First-principles data

With HSE06 on r²SCAN geometries, we obtain for an H atom (neighbours Zn at 1.88 Å (which has 4 O), In at 1.90 Å (4 O), Zn at 1.93 Å (4 O); nearest O at 2.83 and 2.84 Å) at an O vacancy holding one H (charge +1; as H on metal; the missing O was bonded to 1 In and 3 Zn; nearest metals Zn at 1.9 Å, In at 1.9 Å, Zn at 2.1 Å, Zn at 2.6 Å and Zn at 3.3 Å) in amorphous In-Zn mixed oxide with a molar In-to-Zn ratio of 1:1 (remark: such values missed their lab check, which had only other elements; a learned potential made the glass) a NQCC C_Q for ²H of -0.037 MHz and an electric field gradient asymmetry parameter of 0.79. Calculations on an H atom (of a hydroxyl; nearest O at 0.976 and 2.31 Å; its O has Zn at 2.03 Å (which has 5 O), Zn at 2.10 Å (4 O), In at 2.23 Å (5 O)) at interstitial H (charge +1; as a hydroxyl; nearest metals Zn at 2.5 Å, Zn at 2.6 Å, In at 2.8 Å, Zn at 2.9 Å and Zn at 3.0 Å) in amorphous 2:1:2 indium-gallium-zinc oxide with HSE06 on r²SCAN geometries (remark: such values missed their lab check, which had only other elements; a learned potential made the glass) yield a NQCC C_Q for ²H of 0.271 MHz and an electric field gradient asymmetry parameter of 0.02. Calculations on an H atom (neighbours Zn at 1.78 Å (which has 3 O), In at 1.93 Å (5 O), Zn at 2.16 Å (4 O); nearest O at 2.55 and 2.56 Å) at an O vacancy holding one H (charge -1; as H on metal; the missing O was bonded to 2 In, 1 Ga and 1 Zn; nearest metals Zn at 1.7 Å, Ga at 1.7 Å, In at 2.0 Å, In at 2.3 Å and Zn at 3.2 Å) in amorphous InGaZnO4 (cooled at 3 K/ps) with LAK on r²SCAN geometries (remark: such values missed their lab check, which had only other elements; a learned potential made the glass; it may ionize in a larger cell; metals trap two of the electrons, and in HSE06 such forms are almost never as stable as charge +1) yield a NQCC C_Q for ²H of 0.054 MHz and an electric field gradient asymmetry parameter of 0.24. With DFT (r2SCAN), we obtain for an H atom (of a hydroxyl; nearest O at 1.002 and 1.61 Å; its O has In at 2.14 Å (which has 5 O), In at 2.21 Å (5 O), In at 2.54 Å (6 O)) at interstitial H (charge -1; as a hydroxyl; nearest metals In at 2.4 Å, In at 2.5 Å, In at 2.6 Å, Ga at 2.9 Å and In at 2.9 Å) in amorphous In-Ga mixed oxide with a molar In-to-Ga ratio of 3:1 (remark: such values missed their lab check, which had only other elements; a learned potential made the glass; it may ionize in a larger cell; metals trap two of the electrons, and in HSE06 such forms are almost never as stable as charge +1) a NQCC C_Q for ²H of 0.183 MHz and an electric field gradient asymmetry parameter of 0.10. Calculations on an H atom (neighbours Ga at 1.55 Å (which has 3 O); nearest O at 2.64 and 2.69 Å; H at 2.20 Å) at an O vacancy holding two H (charge 0; as two H on metals; the missing O was bonded to 3 Ga; nearest metals Ga at 1.9 Å, Ga at 2.0 Å, Ga at 2.4 Å, Ga at 3.3 Å and Ga at 3.4 Å) in amorphous Ga-Zn mixed oxide with a molar Ga-to-Zn ratio of 2:1 with LAK on r²SCAN geometries (remark: such values missed their lab check, which had only other elements; a learned potential made the glass) yield a NQCC C_Q for ²H of 0.081 MHz and an electric field gradient asymmetry parameter of 0.10. Calculations on an H atom (of a hydroxyl; nearest O at 1.005 and 1.69 Å; its O has Zn at 1.97 Å (which has 4 O), In at 2.15 Å (5 O), Zn at 2.24 Å (4 O)) at interstitial H (charge +1; as a hydroxyl; nearest metals Zn at 2.4 Å, In at 2.5 Å, Zn at 2.6 Å, In at 2.7 Å and Ga at 3.0 Å) in amorphous 4:2:3 indium-gallium-zinc oxide with LAK on r²SCAN geometries (remark: such values missed their lab check, which had only other elements; a learned potential made the glass) yield a NQCC C_Q for ²H of 0.181 MHz and an electric field gradient asymmetry parameter of 0.09. With LAK on r²SCAN geometries, we obtain for an H atom (of a hydroxyl; nearest O at 0.974 and 2.04 Å; its O has Ga at 1.89 Å (which has 4 O), Ga at 1.95 Å (5 O)) at interstitial H (charge -1; as a hydroxyl; nearest metals Ga at 2.5 Å, Ga at 2.5 Å, Ga at 2.6 Å, Ga at 2.7 Å and Ga at 2.7 Å) in amorphous Ga2O3 (remark: such values missed their lab check, which had only other elements; a learned potential made the glass; metals trap two of the electrons, and in HSE06 such forms are almost never as stable as charge +1; includes a lasting rearrangement of the glass) a NQCC C_Q for ²H of 0.265 MHz and an electric field gradient asymmetry parameter of 0.10. With DFT (r2SCAN), we obtain for an H atom (of a hydroxyl; nearest O at 0.979 and 1.97 Å; its O has In at 2.13 Å (which has 5 O), In at 2.26 Å (6 O), In at 2.56 Å (6 O)) at interstitial H (charge -1; as a hydroxyl; nearest metals In at 2.7 Å, In at 2.7 Å, Ga at 2.9 Å, In at 3.0 Å and In at 3.0 Å) in amorphous In-Ga oxide (In:Ga = 1:1) (remark: such values missed their lab check, which had only other elements; a learned potential made the glass; metals trap two of the electrons, and in HSE06 such forms are almost never as stable as charge +1) a NQCC C_Q for ²H of 0.254 MHz and an electric field gradient asymmetry parameter of 0.04. Calculations on an H atom (neighbours In at 1.81 Å (which has 6 O), In at 2.20 Å (5 O); nearest O at 2.55 and 2.55 Å) at interstitial H (charge -1; as H on metal; nearest metals In at 1.8 Å, In at 2.2 Å, In at 2.5 Å, In at 3.0 Å and In at 3.2 Å) in amorphous In-Ga mixed oxide with a molar In-to-Ga ratio of 2:1 with HSE06 on r²SCAN geometries (remark: such values missed their lab check, which had only other elements; a learned potential made the glass; usually not the lowest form at this charge; includes a lasting rearrangement of the glass) yield a NQCC C_Q for ²H of 0.047 MHz and an electric field gradient asymmetry parameter of 0.42. Calculations on an H atom (of a hydroxyl; nearest O at 1.028 and 1.52 Å; its O has Zn at 2.04 Å (which has 5 O), Zn at 2.09 Å (4 O), In at 2.15 Å (6 O)) at interstitial H (charge +1; as a hydroxyl; nearest metals Zn at 2.5 Å, Zn at 2.7 Å, In at 2.7 Å, Zn at 2.7 Å and Ga at 2.8 Å) in amorphous 1:3:6 indium-gallium-zinc oxide with LAK on r²SCAN geometries (remark: such values missed their lab check, which had only other elements; a learned potential made the glass; includes a lasting rearrangement of the glass) yield a NQCC C_Q for ²H of 0.134 MHz and an electric field gradient asymmetry parameter of 0.09. Calculations on an H atom (neighbours Zn at 1.66 Å (which has 3 O), Zn at 1.72 Å (3 O); nearest O at 2.71 and 2.72 Å) at interstitial H (charge -1; as H on metal; nearest metals Zn at 1.7 Å, Zn at 1.7 Å, Ga at 2.8 Å, Zn at 3.0 Å and In at 3.1 Å) in amorphous 5:1:6 indium-gallium-zinc oxide with DFT (r2SCAN) (remark: such values missed their lab check, which had only other elements; a learned potential made the glass; usually not the lowest form at this charge) yield a NQCC C_Q for ²H of 0.059 MHz and an electric field gradient asymmetry parameter of 0.39. With LAK on r²SCAN geometries, we obtain for an H atom (of a hydroxyl; nearest O at 0.986 and 1.75 Å; its O has Zn at 1.97 Å (which has 4 O), In at 2.13 Å (6 O)) at interstitial H (charge +1; as a hydroxyl; nearest metals Zn at 2.6 Å, In at 2.6 Å, In at 2.8 Å, Zn at 2.8 Å and Ga at 3.0 Å) in amorphous 1:1:2 indium-gallium-zinc oxide (remark: such values missed their lab check, which had only other elements; a learned potential made the glass) a NQCC C_Q for ²H of 0.225 MHz and an electric field gradient asymmetry parameter of 0.12.